Relaxed structures from a DFT study of InMe3 adsorbed on AlN(0001), with OH on three in four of the top Al atoms and H2O on the rest

They can include metastable forms and reference structures, such as a clean host or a free molecule. Learned potentials proposed many of the starting structures, and made any amorphous part.

A slab (Al48H24N48O12), relaxed in r2SCAN+rVV10 with the first 57 atoms held:
132
Lattice="10.7517 0 0 -5.3759 9.3113 0 0 0 28" pbc="T T F"
H 1.787 0.009 5.001
H -0.886 1.552 5
H 1.787 3.095 5.001
H 7.163 3.113 5
H 4.49 4.656 5.001
H 1.786 6.216 5.001
H 7.163 6.199 5.001
H -0.886 7.76 5.001
H 1.787 9.302 5.001
N 7.169 0.002 6.023
N 4.48 1.552 6.023
N 9.854 1.552 6.022
N 1.793 3.105 6.023
N 7.169 3.102 6.023
N -0.896 4.656 6.023
N 4.478 4.656 6.023
N -3.583 6.209 6.023
N 1.793 6.206 6.023
N -0.898 7.76 6.023
N 4.48 7.759 6.023
N -3.583 9.31 6.023
Al 3.62 0.064 6.588
Al 0.896 1.552 6.617
Al 6.199 1.552 6.587
Al 3.621 3.04 6.587
Al -1.756 3.167 6.588
Al 0.823 4.655 6.587
Al 6.272 4.655 6.618
Al -1.755 6.144 6.587
Al 3.62 6.271 6.587
Al 0.896 7.76 6.617
Al 6.199 7.759 6.587
Al 3.621 9.248 6.588
N 3.584 0 8.482
N 8.96 0 8.482
N 0.896 1.552 8.482
N 6.272 1.552 8.482
N -1.792 3.104 8.482
N 3.584 3.104 8.482
N 0.896 4.656 8.482
N 6.272 4.656 8.482
N -1.792 6.207 8.482
N 3.584 6.207 8.482
N -4.48 7.759 8.482
N 0.896 7.759 8.482
Al 1.792 0 9.071
Al 7.168 0 9.071
Al -0.896 1.552 9.071
Al 4.48 1.552 9.071
Al 1.792 3.104 9.071
Al 7.168 3.104 9.071
Al -0.896 4.656 9.071
Al 4.48 4.656 9.071
Al -3.584 6.207 9.071
Al 1.792 6.207 9.071
Al -0.896 7.759 9.071
Al 4.48 7.759 9.071
N 1.787 0.01 10.949
N -0.896 1.552 10.947
N 7.163 3.103 10.949
N -0.883 4.648 10.948
N 4.479 4.654 10.948
N -3.578 6.198 10.945
N 4.483 1.554 10.961
N 1.796 3.102 10.958
N 1.782 6.213 10.957
N -0.899 7.767 10.952
N 4.484 7.756 10.951
N 1.788 9.306 10.962
Al 8.965 0.001 11.55
Al -1.776 6.197 11.55
Al -4.467 7.758 11.539
Al 3.576 0.009 11.578
Al 0.89 1.561 11.583
Al 6.271 1.555 11.579
Al -1.794 3.106 11.564
Al 3.586 3.103 11.589
Al 0.904 4.649 11.59
Al 6.267 4.651 11.558
Al 3.576 6.203 11.553
Al 0.882 7.758 11.581
N 8.947 3.104 13.432
N 6.268 4.66 13.431
N -1.77 6.184 13.417
N 3.574 6.215 13.429
N -4.458 7.739 13.417
N 3.592 9.291 13.434
N 3.553 0.016 13.46
N 6.29 1.548 13.479
N 0.867 1.563 13.457
N 3.605 3.112 13.475
N 0.92 4.655 13.481
N 0.861 7.768 13.476
Al -3.558 6.19 13.963
Al 4.498 7.744 13.962
Al 1.798 9.299 14
Al 1.756 0.008 14.066
Al 4.481 1.545 14.095
Al 9.826 1.557 14.067
Al 1.804 3.09 14.118
Al 7.171 3.125 14.068
Al -0.881 4.628 14.076
Al 4.482 4.679 14.061
Al 1.789 6.219 14.071
Al -0.946 7.757 14.063
O 4.468 1.411 15.837
O 9.477 1.422 15.795
O 7.029 3.363 15.815
O -0.935 4.446 15.808
O 4.541 5.021 15.8
O -3.345 6.178 15.805
O 1.858 6.509 15.814
O -1.279 7.627 15.794
O 4.705 7.665 15.798
O -3.962 9.147 15.792
O 1.991 9.09 15.833
O 1.84 2.942 15.851
H -2.482 6.748 15.991
H 5.556 8.206 16.017
H 8.196 0.242 16.129
H 7.548 5.25 16.102
H 4.776 6.697 16.051
H 2.002 8.089 16.051
H 2.7 2.707 16.22
H 1.379 0.678 16.266
H 5.233 1.769 16.299
H -0.942 2.175 16.302
H 7.735 2.95 16.322
H 5.163 4.466 16.289
H -0.238 4.866 16.32
H 2.432 5.92 16.318
H -1.324 8.474 16.259

The free adsorbate (C3H9In), relaxed in r2SCAN+rVV10:
13
C3H9In
In 0 -0.002 -0.007
C -0.789 -2.022 0.015
H -1.352 -2.188 0.935
H 0 -2.769 -0.049
H -1.479 -2.164 -0.819
C -1.354 1.692 -0.051
H -1.167 2.341 0.807
H -2.398 1.382 -0.035
H -1.178 2.283 -0.951
C 2.143 0.328 0.028
H 2.54 0.045 1.005
H 2.636 -0.297 -0.718
H 2.398 1.37 -0.159
